Within r2SCAN, NaFe2O3 (P-3m1) (+1.5% uniaxial deformation along [1-100]) (remark: not the ground state) is found to have a maximum atom-resolved spin moment of 3.925 μB.